Computed values

Within r2SCAN, MgCd2ZnS4 (Pm) is found to have an E_f of -1.07 eV atom⁻¹.

Within LAK, TaNi6Sn (P4/mmm) (remark: doubtful: it includes the strain energy of another functional's geometry) is found to have an E_f of -0.10 eV atom⁻¹.

Ag2CdSiS3Te (Cm) was studied in r²SCAN+SOC, where its E_f equals -0.47 eV atom⁻¹.

Within rev-vdW-DF2, Ta3As5 (Cmcm) (remark: doubtful: it includes the strain energy of another functional's geometry) is found to have an E_f of -0.09 eV atom⁻¹.